Simulation summary

4H-silicon carbide [P6_3mc, no. 186], B-B pair (B_Si–B_Si), in its lowest form at each charge
functional: DD-r²SCAN
remark: not checked against measurements
lowest principal value of the elastic dipole (positive if it expands the crystal) (charge -1, Fermi level at the valence band top): -18.6 eV
middle principal value of the elastic dipole (positive if it expands the crystal) (charge -1, Fermi level at the valence band top): -15.7 eV
highest principal value of the elastic dipole (positive if it expands the crystal) (charge -1, Fermi level at the valence band top): -9.2 eV

c-boron nitride, interstitial Cl atom (Cl_i), in the lowest form on its migration path
functional: HSE
remark: not checked against measurements
lowest principal value of the elastic dipole (positive if it expands the crystal) (charge +1, Fermi level at the valence band top): 38.1 eV
middle principal value of the elastic dipole (positive if it expands the crystal) (charge +1, Fermi level at the valence band top): 39.6 eV
highest principal value of the elastic dipole (positive if it expands the crystal) (charge +1, Fermi level at the valence band top): 72.6 eV

wurtzite aluminum nitride [P6_3mc, no. 186], Sn-vacancy pair (Sn_Al–Va_Al), in the lowest form on its migration path
functional: HSE
remark: a rival form or path lies close; not checked against measurements
lowest principal value of the elastic dipole (positive if it expands the crystal) (charge -2, Fermi level at the valence band top): -0.7 eV
middle principal value of the elastic dipole (positive if it expands the crystal) (charge -2, Fermi level at the valence band top): 26.4 eV
highest principal value of the elastic dipole (positive if it expands the crystal) (charge -2, Fermi level at the valence band top): 26.4 eV

IGZO [P2/m, no. 10], Zr atom occupying a Ga lattice site (Zr_Ga), with its cations ordered, in its lowest form at each charge
functional: r²SCAN
remark: not checked against measurements
lowest principal value of the elastic dipole (positive if it expands the crystal) (charge +1, Fermi level at the valence band top): 8.9 eV
middle principal value of the elastic dipole (positive if it expands the crystal) (charge +1, Fermi level at the valence band top): 9.0 eV
highest principal value of the elastic dipole (positive if it expands the crystal) (charge +1, Fermi level at the valence band top): 17.6 eV

hexagonal lanthanum(III) oxide [P-3m1, no. 164], Ge-vacancy pair (Ge_La–Va_O), in its lowest form at each charge
functional: r²SCAN
remark: not checked against measurements
lowest principal value of the elastic dipole (positive if it expands the crystal) (charge +3, Fermi level at the valence band top): -10.3 eV
middle principal value of the elastic dipole (positive if it expands the crystal) (charge +3, Fermi level at the valence band top): -5.5 eV
highest principal value of the elastic dipole (positive if it expands the crystal) (charge +3, Fermi level at the valence band top): 9.9 eV

HfO2 [Pca21], S on O's site next to a vacancy of O, in the lowest form on its migration path
functional: r²SCAN
remark: a rival form or path lies close; not checked against measurements
lowest principal value of the elastic dipole (positive if it expands the crystal) (charge +2, Fermi level at the valence band top): 9.6 eV
middle principal value of the elastic dipole (positive if it expands the crystal) (charge +2, Fermi level at the valence band top): 19.6 eV
highest principal value of the elastic dipole (positive if it expands the crystal) (charge +2, Fermi level at the valence band top): 24.5 eV

beta-gallia, N-vacancy pair (N_O–Va_Ga), in its lowest form at each charge
functional: DD-r²SCAN
remark: the supercell may bias an open shell's anisotropy; not checked against measurements
lowest principal value of the elastic dipole (positive if it expands the crystal) (charge +3, Fermi level at the valence band top): -7.8 eV
middle principal value of the elastic dipole (positive if it expands the crystal) (charge +3, Fermi level at the valence band top): -1.9 eV
highest principal value of the elastic dipole (positive if it expands the crystal) (charge +3, Fermi level at the valence band top): 6.7 eV

beta-silicon nitride, Ga atom occupying a Si lattice site (Ga_Si), in its lowest form at each charge
functional: DD-r²SCAN
remark: the supercell may bias an open shell's anisotropy; not checked against measurements
lowest principal value of the elastic dipole (positive if it expands the crystal) (charge 0): 8.3 eV
middle principal value of the elastic dipole (positive if it expands the crystal) (charge 0): 10.6 eV
highest principal value of the elastic dipole (positive if it expands the crystal) (charge 0): 14.9 eV